First-principles data

At the LDA level, HfMo3V2 (Cmmm, no. 65) shows a density of states within about 0.2 eV of the Fermi level of 1.018 states/eV per atom. At the HSE06 level, ordered BaS0.5Te0.5 (P4/mmm, no. 123) shows a volume of 38.6 Å³ per atom. At the N12 level, CoCs2NiPdS4 (C2/m, no. 12) shows a formation energy of -0.67 eV per atom. According to r²SCAN, AlGa5P6 (P3m1, no. 156) has a computed smallest direct gap of 2.116 eV.